Crystal	Space group	Theory	Result
ZrNCl	#166	r2SCAN+rVV10	ratio of bulk modulus to shear modulus 2.07; longitudinal sound velocity 4.48 km/s; vt 2.43 km/s; Debye-averaged speed of sound 2.71 km/s; Debye temperature θD 312 K; amorphous limit of the lattice thermal conductivity 0.78 W m⁻¹ K⁻¹
Zr5Ge2	#15	r²SCAN	principal component of the electric field gradient at the germanium site 5.29 ×10²¹ V/m²; EFG asymmetry (Ge) 0.65; Ge quadrupolar coupling magnitude 25.1 MHz; highest pure quadrupole resonance frequency of germanium 4.03 MHz